Computed values

| Formula | Symmetry | Theory | Absolute local spin moment on Ni including SOC [Bohr magnetons] | Total spin magnetic moment with spin-orbit coupling [μB per formula unit] |
|---|---|---|---|---|
| NiPtCu | #129 | r2SCAN meta-GGA | 0.86 | 0.93 |